{"formula": "Mg2GeSiN4", "sg": "Pmn21", "xc": "r²SCAN", "vibrational free energy (50 K) [meV/atom]": 91, "vibrational free energy (100 K) [meV/atom]": 90, "vibrational free energy (200 K) [meV/atom]": 86, "vibrational free energy (298 K) [meV/atom]": 76, "vibrational free energy (600 K) [meV/atom]": 15, "vibrational free energy (1000 K) [meV/atom]": -118}